Computed values

DFT-HSE06 gives CoFe2O4 (Imma) a calculated minimum direct energy gap of 2.17 eV.
DFT (LDA) gives beta-NaFeO2 a spin moment at the Fe site of 2.96 Bohr magnetons. In experiments on it, the ordered moment is 4.2 μB (β, for Fe, 290 K).